Q: What does r²SCAN give for NiTi7O16 (P21/m)?
A: The magnetic moment per atom is 0.00 Bohr magnetons per atom.

Q: What does GGA-PBEsol give for ReAlSi (I4mm)?
A: The calculated minimum direct energy gap is 0.97 eV.

Task: estimate the r²SCAN result for La₉Pt₂₆B₁₀ (No. 107).
Answer: density 14.18 g/cm3, formation energy with respect to competing phases 43 meV atom⁻¹, cohesive energy 6.37 eV/atom and D(E_F) 0.20 per eV per atom

Task: estimate the r²SCAN result for Li2HgAl2S5 (C2).
Answer: bulk modulus K 51 GPa

Task: estimate the r²SCAN+rVV10 result for MgBeB₆ (No. 74).
Answer: magnetic moment per atom 0.00 Bohr magnetons per atom

Q: What does HSE give for Mg₇TeI₁₂ (No. 148)?
A: The calculated minimum direct energy gap is 3.44 eV.

Task: estimate the r²SCAN result for Cs₆Rb₃Al₃H₄F₁₄ (No. 71).
Answer: heat of formation -2.74 eV/atom

Task: estimate the r²SCAN result for LiIrO2 (R-3m).
Answer: elastic shear modulus 38 GPa and elastic modulus (E) 104 GPa

Q: What does r²SCAN give for Zr₉C₆As₄ (No. 166)?
A: The density is 6.73 g/cm3, the formation energy with respect to competing phases is 94 meV atom⁻¹, the cohesive energy is 6.70 eV/atom and the D(E_F) is 0.22 per eV per atom.

Task: estimate the r²SCAN result for Sn₂IrO₆ (No. 51) (remark: the magnetic order is undecided).
Answer: maximum local magnetic moment 0.25 μB, volume magnetization μ_0M 0.00 T, unsigned degree of spin polarisation at E_F 0.00 % and energy gain of the FM state over the most stable alternative spin configuration -2 meV per magnetic atom

Task: estimate the HSE result for KNaCaO₂ (No. 164).
Answer: calculated minimum direct energy gap 0.26 eV

Q: What does r²SCAN give for CuAu₂TaS₄ (No. 111)?
A: The bulk modulus K is 39 GPa.

Q: What does HSE06+D3 give for cadmium hydroxide fluoride (Cd(OH)F) (No. 19)?
A: The magnetic moment per atom is 0.00 Bohr magnetons per atom.

Task: estimate the r²SCAN+rVV10 result for K₂BaB₃CN₂ (No. 5) (remark: the magnetic order is undecided).
Answer: magnetic moment per atom 0.09 Bohr magnetons per atom

Q: What does ensemble Monte Carlo (on r²SCAN's valleys corrected by HSE06) give for 4H-carborundum (No. 186) (bands: hse06, direction: fastest, kelvin: 300, field: 100, length: 50)?
A: The Monte Carlo electron mobility along the field is 1300 cm²/(V s).

Q: What does r²SCAN give for Au3InSb2 (I4/mmm)?
A: The elastic shear modulus is 16 GPa and the elastic modulus (E) is 45 GPa.

Task: estimate the r²SCAN result for YCu₄In (No. 216) (NSP calculation).
Answer: elastic shear modulus 57.3 GPa and elastic modulus (E) 147 GPa

Q: What does r²SCAN give for the Ra₂InSb₂F (100) surface (No. 132)?
A: The specific surface energy is 0.43 J/m^2.

Task: estimate the r²SCAN result for ScPtAu₈ (No. 83).
Answer: elastic shear modulus 26 GPa and elastic modulus (E) 74 GPa

Q: What does r²SCAN give for NaCa4Ag2Te6 (P-3m1)?
A: The density is 4.82 g/cm3, the formation energy with respect to competing phases is 74 meV atom⁻¹, the cohesive energy is 3.49 eV/atom and the D(E_F) is 0.42 per eV per atom.

Q: What does r²SCAN+rVV10 give for TlPb2Cl5 (P21/c)?
A: The heat of formation is -1.42 eV/atom.

Task: estimate the learned potential, on a structure that it relaxed and DFT didn't result for the (100) surface of monoclinic GaAlO3 (C2/m).
Answer: E_ads(F) from an ML potential on its own relaxed geometry without DFT relaxation 2.62 eV

Q: What does r²SCAN give for HgZn2BeTe4 (P-42m)?
A: The magnetic moment per atom is 0.00 Bohr magnetons per atom.

Q: What does r²SCAN+rVV10 give for Bi2OS2 (P4/nmm)?
A: The volume is 21.7 Å³/atom.